At the PET-MAD-S 1.6 (machine-learned potential) level, Nb2TaHf4C7 (Cm) shows a bulk modulus B_0 of 245 GPa.

According to SevenNet-l3i5 (machine-learned potential), TiMn2S4 (C2/m) has a bulk modulus B_0 of 67 GPa.

According to GGA-PBEsol, Al2InSc4N7 (R-3m) has a bulk modulus B_0 of 218 GPa.

At the HSE06 level, Au2Ca3SrP2 (Cm) shows a bulk modulus B_0 of 35 GPa.

According to LDA, Ca5As4P4 (C2/m) has a bulk modulus B_0 of 55 GPa.

According to EAM (force field), MgPt3 (Cmmm) (remark: doubtful: it relaxed to a cell whose proportions differ from the given one's by over 8%) has a bulk modulus B_0 of 198 GPa.

At the MACE-MPA-0 (machine-learned potential) level, WTi2IrO8 (Cmm2) shows a bulk modulus B_0 of 204 GPa.

At the MACE-MPA-0 (machine-learned potential) level, Al3CuPd2La3 (P-62m) shows a bulk modulus B_0 of 64 GPa.